Calculated properties

According to PBEsol, the Li_Co defect in Heusler MnCo2Sn (doped with 25% lithium) has a near-Fermi-level density of states (DOS, window half-width ≈ 0.4 eV) of 0.523 states/eV per atom, a spin polarisation near the Fermi level of 15.72 %, a net spin magnetisation per cell of 8.784 Bohr magnetons and a largest local magnetic moment (spin contribution) of 3.197 Bohr magnetons.
According to optB88-vdW, the Se_Te defect (site 2 of 2) in Y3SnTe2 [C2/c] (site fraction 1/12) has a near-Fermi-level density of states (DOS, window half-width ≈ 0.4 eV) of 0.335 states/eV per atom.
According to HSE06, a neutral P interstitial in BaMnPF [P4/nmm] (32-atom cell) has a near-Fermi-level density of states (DOS, window half-width ≈ 0.4 eV) of 0.210 states/eV per atom, a spin polarisation near the Fermi level of 19.08 % and a largest local magnetic moment (spin contribution) of 3.454 Bohr magnetons.
At the mBEEF level, Ti5Al2N3 [R-3m] shows a near-Fermi-level density of states (DOS, window half-width ≈ 0.4 eV) of 0.434 states/eV per atom.
At the HSE06 level, Y3Au4Si4 [Immm] shows a near-Fermi-level density of states (DOS, window half-width ≈ 0.4 eV) of 0.278 states/eV per atom.
At the r2SCAN level, Te substituting for S in Ta14AuS2 [R-3] (1 in 4) shows a near-Fermi-level density of states (DOS, window half-width ≈ 0.4 eV) of 0.628 states/eV per atom.
At the r2SCAN level, MgPt3 [I4/mmm] shows a near-Fermi-level density of states (DOS, window half-width ≈ 0.4 eV) of 0.662 states/eV per atom.
At the SG4 level, Ti3W3Al2C4 [P3m1] shows a near-Fermi-level density of states (DOS, window half-width ≈ 0.4 eV) of 0.461 states/eV per atom.
According to HSE06, PdCu19 [P4/mmm] has a near-Fermi-level density of states (DOS, window half-width ≈ 0.4 eV) of 0.227 states/eV per atom.
According to HSE03, Mn5FeGe3 [P63/mcm] has a near-Fermi-level density of states (DOS, window half-width ≈ 0.4 eV) of 0.343 states/eV per atom, a spin polarisation near the Fermi level of -47.24 % and a largest local magnetic moment (spin contribution) of 3.568 Bohr magnetons.
At the r2SCAN level, LaMo11Ir4 [Immm] (close pair) (remark: doubtful: the cell's symmetry or starting geometry may have kept it from a lower structure) shows a near-Fermi-level density of states (DOS, window half-width ≈ 0.4 eV) of 1.093 states/eV per atom and a pair interaction energy E_int (negative values indicate attraction) of -0.749 eV.
At the r2SCAN level, Mg6YSc3Co4 [Cm] shows a near-Fermi-level density of states (DOS, window half-width ≈ 0.4 eV) of 0.721 states/eV per atom and an enthalpy of mixing ΔH_mix from the Cmmm end members Mg3Y2Co2 and Mg3Sc2Co2 of 11.67 meV per atom.
At the HSE12 level, the N_C defect (site 2 of 2) in TiMoC [R3m] (site fraction 1/8) shows a near-Fermi-level density of states (DOS, window half-width ≈ 0.4 eV) of 0.385 states/eV per atom.
At the vdW-DF2 level, TiCo2Ni3Al4 [P4mm] shows a near-Fermi-level density of states (DOS, window half-width ≈ 0.4 eV) of 0.663 states/eV per atom.
According to r2SCAN+SOC, a neutral Bi vacancy in Ti6PdBi [Pm-3] (32-atom cell) has a near-Fermi-level density of states (DOS, window half-width ≈ 0.4 eV) of 1.149 states/eV per atom.
According to HSE06, the V_Ga⁰ defect in BaIr2GaSn [P4/nmm] (30 atoms/cell) has a near-Fermi-level density of states (DOS, window half-width ≈ 0.4 eV) of 0.331 states/eV per atom.
At the LDA level, Mg15Co [P-6m2] shows a near-Fermi-level density of states (DOS, window half-width ≈ 0.4 eV) of 0.554 states/eV per atom, a spin polarisation near the Fermi level of -22.96 % and a largest local magnetic moment (spin contribution) of 0.783 Bohr magnetons.
At the PBEsol level, the Co_Ir⁰ defect in W2IrCo [P4/mmm] (32 atoms/cell) shows a near-Fermi-level density of states (DOS, window half-width ≈ 0.4 eV) of 0.628 states/eV per atom.
At the r2SCAN level, HfZr2TiTe8 [P2/m] shows a near-Fermi-level density of states (DOS, window half-width ≈ 0.4 eV) of 0.338 states/eV per atom.
According to optB88-vdW, As substituting for Pd in PdNiGe [P4/nmm] (1 in 8) has a near-Fermi-level density of states (DOS, window half-width ≈ 0.4 eV) of 0.355 states/eV per atom.
At the r2SCAN+rVV10 level, Y6Co2Zn [Immm] shows a near-Fermi-level density of states (DOS, window half-width ≈ 0.4 eV) of 0.975 states/eV per atom.
According to r2SCAN+SOC, the Al_Ir⁰ defect in Ir2RhAl3 [P4/mmm] (24 atoms/cell) has a near-Fermi-level density of states (DOS, window half-width ≈ 0.4 eV) of 0.304 states/eV per atom.
According to PBEsol, the Ir_Ru defect in RuNi3Al4 [Cmmm] (site fraction 1/4) has a near-Fermi-level density of states (DOS, window half-width ≈ 0.4 eV) of 0.457 states/eV per atom.
At the rVV10 level, WTiMo2S8 [Imm2] shows a near-Fermi-level density of states (DOS, window half-width ≈ 0.4 eV) of 0.306 states/eV per atom.
At the PBEsol level, Ca2Y4Ag3 [Amm2] shows a near-Fermi-level density of states (DOS, window half-width ≈ 0.4 eV) of 0.980 states/eV per atom and an enthalpy of mixing ΔH_mix from the P-62m end members Ca2Ag and Y2Ag of 61.72 meV per atom.
At the BEEF-vdW level, Ru2Ge [Pnma] shows a near-Fermi-level density of states (DOS, window half-width ≈ 0.4 eV) of 0.942 states/eV per atom.
According to WC, WPt [Pmma] has a near-Fermi-level density of states (DOS, window half-width ≈ 0.4 eV) of 0.619 states/eV per atom.
According to WC, V4C3 [Cmmm] has a near-Fermi-level density of states (DOS, window half-width ≈ 0.4 eV) of 0.589 states/eV per atom.
At the GAM level, SrZn3Sb3 [R-3] (remark: doubtful) shows a near-Fermi-level density of states (DOS, window half-width ≈ 0.4 eV) of 0.393 states/eV per atom.
At the HSE03 level, the Sn_Zr defect (15-fold site) in Zr3IrN [Cmcm] (site fraction 1/18) shows a near-Fermi-level density of states (DOS, window half-width ≈ 0.4 eV) of 0.465 states/eV per atom.
According to SOGGA11, K3ZrTa2O9 [P-3m1] has a near-Fermi-level density of states (DOS, window half-width ≈ 0.4 eV) of 0.432 states/eV per atom.
At the HSE06 level, the Ni_Cu defect in Y2Rh3Cu [R-3m] (site fraction 1/4) shows a near-Fermi-level density of states (DOS, window half-width ≈ 0.4 eV) of 0.576 states/eV per atom.